| formula | space group | case | method | remark | result |
|---|---|---|---|---|---|
| Ge3SiO8 | Cmmm | - | r2SCAN+rVV10 | - | ΔHf -2.15 eV atom⁻¹ |
| Y3Zr9Pt9Au3Sb16 | R3m | - | r2SCAN | - | calculated band gap Eg 0.13 eV |
| O6 Pb1 Sn2(110) surface | #136 | - | r2SCAN | - | γ_surf 1.17 J m-2 |
| NdGd3Ge4O14 | R-3m | - | r2SCAN | - | ΔHf -2.75 eV atom⁻¹ |
| C3 N2 Si4 Zn1 | #36 | - | r2SCAN | - | ΔHf -0.53 eV atom⁻¹ |
| Ag2 Cd1 Ge1 S4 | #31 | temperature: 900, bands: hse06, carriers: holes, doping: 19 | phonons at Γ and the response to a field (r2SCAN) | - | ε_static as supplied to AMSET 9.2; effective polar phonon frequency in energy units 28 meV |
| α-magnesium hydride | #136 | temperature: 300 | r2SCAN | - | lattice thermal conductivity along [001] at 300 K obtained by solving the BTE with r2SCAN force constants 47.84 W/(m K) |
| Ga2 Ir1 Nb3 O12 | #14 | - | r2SCAN | - | bulk modulus K 229 GPa |
| Pd4BH3 | Pbam | (100) surface | r2SCAN | - | γ_surf 0.83 J m-2 |
| Al2 Cu1 Ni1 | #225 | - | r2SCAN | - | calculated band gap Eg 0.00 eV |
| AuInGeTe4 | I-4 | temperature: 900, bands: hse06, carriers: electrons, doping: 19 | perturbation theory (r2SCAN) | - | electronic dielectric constant supplied to AMSET 13.4 |
| LaYN2 | R-3m | (10-14) surface | r2SCAN | - | IP 3.23 eV |
| Au3 Bi1 Sb3 Y3 | #161 | - | HSE06 | - | calculated minimum direct band gap 1.10 eV |
| Ac2 Pb1 Se1 | #141 | - | r2SCAN+rVV10 | - | ΔHf -1.51 eV atom⁻¹ |
| Mg1 O4 Si1 Zn1 | #74 | - | DD-RSH-CAM with spin-orbit coupling | - | calculated band gap Eg 7.18 eV |
| monoclinic aluminum niobate | - | - | r2SCAN | - | absolute ratio of negative- to positive-Grüneisen mode contributions to thermal expansion at 300 K, calculated with r²SCAN 13 %; fully quasi-harmonic mean linear thermal expansivity at T = 300 K computed with r2SCAN 3.5 ×10⁻⁶ K⁻¹ |
| ScAlTiO5 | Pnma | - | r2SCAN | without LO-TO splitting | highest Γ-point phonon frequency 938 cm^-1 |
| As1 Ir2 Lu1 Sb1 V1 | #115 | - | HSE06 | - | calculated band gap Eg 0.88 eV |
| K1 O9 Sr2 Ta3 | #194 | - | r2SCAN | - | magnetic moment 0.00 Bohr magnetons per atom |
| N1 Ta1 W3 | #129 | spin-orbit: if heavy | the bands' velocities (r2SCAN, with PBEsol's spin-orbit correction) | - | ħω_p (r2SCAN, incl. any SOC correction) 3.96 eV |
| Na1 S4 Sn2 | #227 | - | r2SCAN+rVV10 | - | ΔHf -0.64 eV atom⁻¹ |
| Ca1 Se2 Tl2 | #166 | - | r2SCAN+rVV10 | - | ΔHf -1.17 eV atom⁻¹ |
| ordered Hf0.25Zr0.75O2 | #121 | - | r2SCAN | - | calculated band gap Eg 4.72 eV |
| In4 O6 Sr1 | #63 | - | r2SCAN | - | magnetic moment 0.00 Bohr magnetons per atom |